Computed values

zinc-blende InP in F-43m, N on P's site next to interstitial H, charge 0, spin 1/2, about C3v symmetry, nucleus: P with 4 In at 2.55 Å, 2.55 Å from the atom with the most spin, mean of 3 alike | DFT-HSE06 (remark: the isotropic part lacks core polarization) | principal ³¹P hyperfine value (smallest in size): 94.7 MHz | principal ³¹P hyperfine value (middle in size): 97.4 MHz | principal ³¹P hyperfine value (largest in size): 149 MHz